Simulation summary

Ca3Mg4Sn4 [Immm] was studied in r2SCAN, where its Fermi-level density of states equals 0.13 per eV per atom.

Within r2SCAN, orthorhombic Mg6ZnGa [Amm2, no. 38] is found to have a Fermi-level density of states of 0.32 per eV per atom.

Within r2SCAN, orthorhombic YFeSn3 [Amm2, no. 38] is found to have a Fermi-level density of states of 0.43 per eV per atom.

orthorhombic Ba3Pt2Cu [Pnma, no. 62] was studied in r2SCAN, where its Fermi-level density of states equals 0.58 per eV per atom.

Ca12Rh5 [I4/m] was studied in r2SCAN, where its Fermi-level density of states equals 0.33 per eV per atom.

tetragonal CrPd14Ga [P4/mmm, no. 123] was studied in r2SCAN, where its Fermi-level density of states equals 1.27 per eV per atom.

Within r2SCAN, tetragonal CrRh8 [I4/mmm, no. 139] is found to have a Fermi-level density of states of 1.13 per eV per atom.

hexagonal HfZrCSb [P-6m2, no. 187] was studied in r2SCAN, where its Fermi-level density of states equals 0.46 per eV per atom.

Within r2SCAN, cubic Ti3Zn3C [Fd-3m, no. 227] is found to have a Fermi-level density of states of 0.52 per eV per atom.

Within r2SCAN, cubic Mg8Sn4Bi [Pm-3m, no. 221] is found to have a Fermi-level density of states of 0.26 per eV per atom.

Within r2SCAN+rVV10, monoclinic CoAuSb6 [C2/m, no. 12] is found to have a Fermi-level density of states of 0.53 per eV per atom.

orthorhombic Ca6Au5Zn [Immm, no. 71] was studied in r2SCAN, where its Fermi-level density of states equals 0.69 per eV per atom.

Within r2SCAN, tetragonal ordered CoIn0.2Ga0.8 [P4/mmm, no. 123] is found to have a Fermi-level density of states of 0.26 per eV per atom.

Within r2SCAN, tetragonal Pd6InSn [P4/mmm, no. 123] is found to have a Fermi-level density of states of 0.63 per eV per atom.

Within r2SCAN, orthorhombic Au11Bi3 [Immm, no. 71] is found to have a Fermi-level density of states of 0.27 per eV per atom.

Within r2SCAN, Zr5Ru4Au [P4/mmm] is found to have a Fermi-level density of states of 0.41 per eV per atom.

cubic K2YbCuCl6 [Fm-3m, no. 225] was studied in r2SCAN+rVV10, where its Fermi-level density of states equals 0.51 per eV per atom.

Within r2SCAN, tetragonal Mg2PtAg [P4/mmm, no. 123] is found to have a Fermi-level density of states of 0.36 per eV per atom.

Within r2SCAN, Ca3Ag3Au2 [P-62m] is found to have a Fermi-level density of states of 0.32 per eV per atom.

Within r2SCAN, hexagonal Ni6Zn2Ge [P-62m, no. 189] is found to have a Fermi-level density of states of 0.71 per eV per atom.

monoclinic Zr4FeCoAs2 [Pm, no. 6] was studied in r2SCAN, where its Fermi-level density of states equals 0.54 per eV per atom.

Within r2SCAN, orthorhombic AgZn5Al2 [Pbam, no. 55] is found to have a Fermi-level density of states of 0.29 per eV per atom.

monoclinic Sb3TeS6 [P2_1/m, no. 11] was studied in r2SCAN+rVV10, where its Fermi-level density of states equals 0.045 per eV per atom.

Sc4AsS3 [Cmmm] was studied in r2SCAN, where its Fermi-level density of states equals 0.46 per eV per atom.

orthorhombic La2Pd2Ge [Immm, no. 71] was studied in r2SCAN, where its Fermi-level density of states equals 0.26 per eV per atom.

La2CuPN [P21/m] was studied in r2SCAN, where its Fermi-level density of states equals 0.43 per eV per atom.

Ta5Mo4Pt [P4/mmm] was studied in r2SCAN, where its Fermi-level density of states equals 0.55 per eV per atom.

tetragonal Ni5RuZn4 [P4/mmm, no. 123] was studied in r2SCAN, where its Fermi-level density of states equals 0.57 per eV per atom.

Within r2SCAN+rVV10, orthorhombic La3AuN [Pnma, no. 62] is found to have a Fermi-level density of states of 0.56 per eV per atom.

tetragonal Sr2ZnGa [P4/mmm, no. 123] was studied in r2SCAN, where its Fermi-level density of states equals 0.65 per eV per atom.

Within r2SCAN, Sc2GaTe [Cmcm] is found to have a Fermi-level density of states of 0.69 per eV per atom.

BaGa4Ge3 [P4/mmm] was studied in r2SCAN, where its Fermi-level density of states equals 0.28 per eV per atom.